Computed values

When gaseous TaHF3 (name: trifluorohydridotantalum) is calculated with binary-encounter-Bethe (BEB) theory on Hartree-Fock orbitals with an ωB97M-V threshold (remark: not checked against measurements; Hartree-Fock's electronic state may differ from DFT's), the Maxwellian-averaged ionization rate coefficient at an electron temperature of 2 eV is 1.4e-16 m³/s, the Maxwellian-averaged ionization rate coefficient at an electron temperature of 3 eV is 9.4e-16 m³/s, the Maxwellian-averaged ionization rate coefficient at an electron temperature of 5 eV is 6.1e-15 m³/s and the Maxwellian-averaged ionization rate coefficient at an electron temperature of 10 eV is 3.6e-14 m³/s. When gaseous WEtF5 (name: ethylpentafluorotungsten) is calculated with binary-encounter-Bethe (BEB) theory on Hartree-Fock orbitals with an ωB97M-V threshold (remark: not checked against measurements; Hartree-Fock's electronic state may differ from DFT's), the Maxwellian-averaged ionization rate coefficient at an electron temperature of 2 eV is 6.4e-17 m³/s, the Maxwellian-averaged ionization rate coefficient at an electron temperature of 3 eV is 7.5e-16 m³/s, the Maxwellian-averaged ionization rate coefficient at an electron temperature of 5 eV is 7.2e-15 m³/s and the Maxwellian-averaged ionization rate coefficient at an electron temperature of 10 eV is 5.5e-14 m³/s. We ran binary-encounter-Bethe (BEB) theory on Hartree-Fock orbitals with an ωB97M-V threshold on gaseous PdI2 (name: palladium diiodide) (remark: not checked against measurements; Hartree-Fock's electronic state may differ from DFT's) and found that its Maxwellian-averaged ionization rate coefficient at an electron temperature of 2 eV is 8.3e-16 m³/s, its Maxwellian-averaged ionization rate coefficient at an electron temperature of 3 eV is 5.7e-15 m³/s, its Maxwellian-averaged ionization rate coefficient at an electron temperature of 5 eV is 3.1e-14 m³/s and its Maxwellian-averaged ionization rate coefficient at an electron temperature of 10 eV is 1.3e-13 m³/s. When gaseous TiCl4(PH3) (name: tetrachloro(phosphine)titanium) is calculated with binary-encounter-Bethe (BEB) theory on Hartree-Fock orbitals with an ωB97M-V threshold (remark: not checked against measurements; Hartree-Fock's electronic state may differ from DFT's), the Maxwellian-averaged ionization rate coefficient at an electron temperature of 2 eV is 3e-16 m³/s, the Maxwellian-averaged ionization rate coefficient at an electron temperature of 3 eV is 3e-15 m³/s, the Maxwellian-averaged ionization rate coefficient at an electron temperature of 5 eV is 2.3e-14 m³/s and the Maxwellian-averaged ionization rate coefficient at an electron temperature of 10 eV is 1.3e-13 m³/s. When gaseous Hf(OH)4 (name: tetrahydroxohafnium) is calculated with binary-encounter-Bethe (BEB) theory on Hartree-Fock orbitals with an ωB97M-V threshold (remark: not checked against measurements; Hartree-Fock's electronic state may differ from DFT's), the Maxwellian-averaged ionization rate coefficient at an electron temperature of 2 eV is 1.3e-16 m³/s, the Maxwellian-averaged ionization rate coefficient at an electron temperature of 3 eV is 1.3e-15 m³/s, the Maxwellian-averaged ionization rate coefficient at an electron temperature of 5 eV is 1.1e-14 m³/s and the Maxwellian-averaged ionization rate coefficient at an electron temperature of 10 eV is 6.3e-14 m³/s. When gaseous HfF(NH2) (name: amidofluorohafnium) is calculated with binary-encounter-Bethe (BEB) theory on Hartree-Fock orbitals with an ωB97M-V threshold (remark: not checked against measurements; Hartree-Fock's electronic state may differ from DFT's; the spin-orbit correction may lower a closed shell slightly too much), the Maxwellian-averaged ionization rate coefficient at an electron temperature of 2 eV is 1.1e-15 m³/s, the Maxwellian-averaged ionization rate coefficient at an electron temperature of 3 eV is 5.2e-15 m³/s, the Maxwellian-averaged ionization rate coefficient at an electron temperature of 5 eV is 2.1e-14 m³/s and the Maxwellian-averaged ionization rate coefficient at an electron temperature of 10 eV is 7.6e-14 m³/s. When gaseous MoH4 (name: molybdenum tetrahydride) is calculated with binary-encounter-Bethe (BEB) theory on Hartree-Fock orbitals with an ωB97M-V threshold (remark: not checked against measurements; Hartree-Fock's electronic state may differ from DFT's), the Maxwellian-averaged ionization rate coefficient at an electron temperature of 2 eV is 2.2e-16 m³/s, the Maxwellian-averaged ionization rate coefficient at an electron temperature of 3 eV is 1.8e-15 m³/s, the Maxwellian-averaged ionization rate coefficient at an electron temperature of 5 eV is 1.2e-14 m³/s and the Maxwellian-averaged ionization rate coefficient at an electron temperature of 10 eV is 5.7e-14 m³/s. When gaseous AlH(iPr) (name: hydrido(isopropyl)aluminium) is calculated with binary-encounter-Bethe (BEB) theory on Hartree-Fock orbitals with an ωB97M-V threshold (remark: not checked against measurements), the Maxwellian-averaged ionization rate coefficient at an electron temperature of 2 eV is 8.9e-16 m³/s, the Maxwellian-averaged ionization rate coefficient at an electron temperature of 3 eV is 4.7e-15 m³/s, the Maxwellian-averaged ionization rate coefficient at an electron temperature of 5 eV is 2.3e-14 m³/s and the Maxwellian-averaged ionization rate coefficient at an electron temperature of 10 eV is 9.9e-14 m³/s. When gaseous InMe (name: methylindium) is calculated with binary-encounter-Bethe (BEB) theory on Hartree-Fock orbitals with an ωB97M-V threshold (remark: not checked against measurements), the Maxwellian-averaged ionization rate coefficient at an electron temperature of 2 eV is 8.1e-16 m³/s, the Maxwellian-averaged ionization rate coefficient at an electron temperature of 3 eV is 4.1e-15 m³/s, the Maxwellian-averaged ionization rate coefficient at an electron temperature of 5 eV is 1.8e-14 m³/s and the Maxwellian-averaged ionization rate coefficient at an electron temperature of 10 eV is 7e-14 m³/s. When gaseous RhF3 (name: rhodium trifluoride) is calculated with binary-encounter-Bethe (BEB) theory on Hartree-Fock orbitals with an ωB97M-V threshold (remark: not checked against measurements; Hartree-Fock's electronic state may differ from DFT's), the Maxwellian-averaged ionization rate coefficient at an electron temperature of 2 eV is 1.8e-17 m³/s, the Maxwellian-averaged ionization rate coefficient at an electron temperature of 3 eV is 2.8e-16 m³/s, the Maxwellian-averaged ionization rate coefficient at an electron temperature of 5 eV is 3.3e-15 m³/s and the Maxwellian-averaged ionization rate coefficient at an electron temperature of 10 eV is 2.7e-14 m³/s. When gaseous GeH2(OMe) (name: dihydrido(methoxo)germanium) is calculated with binary-encounter-Bethe (BEB) theory on Hartree-Fock orbitals with an ωB97M-V threshold (remark: not checked against measurements), the Maxwellian-averaged ionization rate coefficient at an electron temperature of 2 eV is 3.1e-16 m³/s, the Maxwellian-averaged ionization rate coefficient at an electron temperature of 3 eV is 2e-15 m³/s, the Maxwellian-averaged ionization rate coefficient at an electron temperature of 5 eV is 1.2e-14 m³/s and the Maxwellian-averaged ionization rate coefficient at an electron temperature of 10 eV is 5.9e-14 m³/s. We ran binary-encounter-Bethe (BEB) theory on Hartree-Fock orbitals with an ωB97M-V threshold on gaseous LaCl2 (name: lanthanum dichloride) (remark: not checked against measurements; Hartree-Fock's electronic state may differ from DFT's) and found that its Maxwellian-averaged ionization rate coefficient at an electron temperature of 2 eV is 2e-15 m³/s, its Maxwellian-averaged ionization rate coefficient at an electron temperature of 3 eV is 8.2e-15 m³/s, its Maxwellian-averaged ionization rate coefficient at an electron temperature of 5 eV is 3.2e-14 m³/s and its Maxwellian-averaged ionization rate coefficient at an electron temperature of 10 eV is 1.2e-13 m³/s.